Calculated properties

According to r2SCAN, an O atom (bonded to 1 In and 2 Zn; to 1 In and 3 Zn without the defect; 3.29 Å from the defect) at interstitial H (charge -1; as a hydroxyl; nearest metals Zn at 2.3 Å, Zn at 2.3 Å, Zn at 2.4 Å, Zn at 2.5 Å and Zn at 2.7 Å) in amorphous In-Zn-O with In:Zn = 1:3 (remark: not checked against measurements; a learned potential made the glass; it may ionize in a larger cell; metals trap two of the electrons, and in HSE06 such forms are almost never as stable as charge +1; includes a lasting rearrangement of the glass; without the cell's charged background, about 0.2 eV higher per unit of positive charge; with the core hole its sign may differ) has an initial-state O 1s binding energy relative to the average for oxygen in the defect-free film of -0.48 eV and a defect-induced initial-state shift in the O 1s binding energy of the same atom of -0.42 eV.

According to HSE06+D3(BJ)//r2SCAN+rVV10, a 4-atom W cluster on bare wurtzite ZnO(10-10) (unreacted with the surface) (remark: the same calculation in r2SCAN+rVV10 missed its lab check; rests on an intact structure that is metastable against reacting with the surface; the program warned about an electronic state) has an energy of the heaped or upright form less the flat-lying form of 0.29 eV.

According to PBE0-D3(BJ) on r2SCAN+rVV10 geometries, the reaction Si-CH3 + NH3 → Si-NH2 + CH4 of one molecule with one Si-CH3 bond in porous OSG (SiCOH) with CH3/Si = 2/3 (Si$_{27}$C$_{18}$O$_{45}$H$_{54}$ cell) (min. found across such bonds) (remark: barely checked against measurements; the glass is a bond-switching model; probably about 0.2 eV too low, to judge by coupled cluster on molecules) has a TS energy (relative to the isolated molecule and bare glass) of 1.99 eV.

At the RPBE + Boltzmann transport with electron-phonon scattering level, AuCd-type MoPt (lattice parameters b < a < c) (remark: the same calculation in r2SCAN missed its lab check on Hall coefficients for a constant mean free path; so anisotropic that a polycrystal's value can lie far from the mean) shows a low-field ordinary Hall constant at 295 K for a field applied along the a direction (positive if hole-like) of 5.04 ×10⁻¹⁰ m³/C, a weak-field ordinary Hall coefficient at 295 K with the magnetic field along the b axis of 6.46 ×10⁻¹⁰ m³/C, an ordinary Hall coefficient R$_{0}$ in the low-field limit (T = 295 K, H ∥ c, negative for electrons) of 2.54 ×10⁻¹⁰ m³/C, a direction-averaged initial slope dρ_H/dB of the ordinary Hall resistivity at 295 K (negative if electron-like) of 4.68 ×10⁻¹⁰ m³/C and a phonon-limited Hall mobility at 295 K from direction-averaged transport coefficients of 20 cm² V⁻¹ s⁻¹.

According to r2SCAN+rVV10, ZrO$_{2}$ (polar orthorhombic, No. 29) doped with La and Nb on 6.25% and 6.25% of the cation sites respectively ((001) film, biaxial strain ε = -2%, one quasi-random cation arrangement in a Zr$_{28}$La$_{2}$Nb$_{2}$O$_{64}$ cell) (remark: not checked against measurements) has an a of 5.187 Å, a lattice parameter b of 4.995 Å and a c lattice parameter of 5.190 Å.

At the RPBE ΔSCF on r2SCAN+rVV10 geometries level, a B atom (bonded to 3 F, and to O of the surface) of intact adsorbed BF3 on p(2×2)-O/Ir(111) (0.25 ML, fcc hollow) (areal coverage of 0.98 per square nanometer) (remark: not checked against measurements; a bond of the surface opens) shows a B 1s binding energy shift relative to B bonded to 3 F in gas-phase BF$_{3}$, with the work function of the adsorbate-free surface added of -4.71 eV.

At the HSE06 level, an O–vacancy defect pair (O$_{\mathrm{N}}$–V$_{\mathrm{N}}$) in orthorhombic Si$_{2}$N$_{2}$O (space group Cmc2$_{1}$) (charge +1, spin 1/2, about C1 symmetry, nucleus: O with 2 Si at 1.61 to 1.64 Å, 1.61 Å from the atom with the most spin) (remark: this charge is never the stable one) shows an isotropic ¹⁷O hyperfine constant A$_{iso}$ of -38.0 MHz, an anisotropic part b of the ¹⁷O hyperfine interaction (A∥ = a$_{iso}$ + 2b) of -11.5 MHz, a ¹⁷O nuclear quadrupole coupling e²Qq/h of -4.93 MHz, a quadrupolar asymmetry parameter η$_{Q}$ of 0.28, a Voronoi atomic spin population ρ of 0.069 electrons and a s-orbital spin population in the atom's PAW sphere of 0.005 electrons.

According to RPBE, pseudomorphic Cu on Ag(100) (remark: the same calculation in r2SCAN+rVV10 missed its lab check on wetting) has a differential formation energy per atom of monolayer 1, unstrained bulk metal reference (wetting if negative) of 0.50 eV, a per-atom energy of added monolayer 2 with the unstrained bulk metal as zero of 0.04 eV, a per-atom energy of added monolayer 3 with the unstrained bulk metal as zero of 0.06 eV, a change in surface energy on adding the first monolayer, relative to the bulk metal of 0.90 J m⁻², an adsorption energy per atom of the first monolayer, free-atom reference (positive = exothermic) of 2.54 eV and an energy per atom to bury the first monolayer beneath the top substrate layer of -0.31 eV.